[r2SCAN+rVV10] monoclinic Th(NO3)2(OH)2·2H2O (C2/c, No. 15): me*[010] = 4.6 m₀, me* at 2° from the ab-plane normal = 5.5 m₀, conduction-band effective mass at 2° from the a axis = 14 m₀
[r2SCAN+rVV10] CH7ClCuN2O6 (Pnma): me*[010] = 4.0 m₀, electron effective mass along [100] = 37 m₀
[r2SCAN+rVV10] SiSe2 (P-4m2): effective mass of electrons in the (001) plane = 1.4 m₀, electron effective mass along c = 0.43 m₀
[r²SCAN] monoclinic Ba2PbThO6 (P2_1/c, No. 14): me* at 13° from the ab-plane normal = 0.50 m₀, conduction-band effective mass at 13° from the a axis = 0.58 m₀, me*[010] = 0.63 m₀
[r2SCAN+rVV10] beta-NpBr3: me*[010] = 21 m₀, electron effective mass along [100] = 27 m₀
[r2SCAN+rVV10] triclinic C8H18BrNO2SZn (P-1, No. 2): electron effective mass at 5° from the normal to the ac plane = 1.0 m₀, electron m* at 17° relative to [101] = 2.3 m₀, electron m* at 4° relative to [10−1] = 32 m₀
[r²SCAN] tetragonal NaBaClF2 (P4mm, No. 99): effective mass of electrons in the (001) plane = 0.58 m₀, electron effective mass along c = 0.55 m₀
[r2SCAN+rVV10] orthorhombic Sr3Se2S (Immm, No. 71): me*[010] = 0.38 m₀, electron effective mass along [100] = 0.41 m₀, electron effective mass along c = 0.42 m₀
[r²SCAN] tetragonal K2ZnCl2F2 (I4/mmm, No. 139): effective mass of electrons in the (001) plane = 0.58 m₀, electron effective mass along c = 0.42 m₀
[r²SCAN] rhombohedral K3Tl3PbO8 (R-3m, No. 166): effective mass of electrons in the (001) plane = 0.32 m₀, electron effective mass along c = 0.50 m₀
[r²SCAN] Sr2Cu2SeSF2 (P4mm): effective mass of electrons in the (001) plane = 0.31 m₀, electron effective mass along c = 0.44 m₀
[r2SCAN+rVV10] monoclinic RhAt3 (C2/m, No. 12): me* at 20° from the ab-plane normal = 0.39 m₀, conduction-band effective mass at 20° from the a axis = 1.1 m₀, me*[010] = 1.3 m₀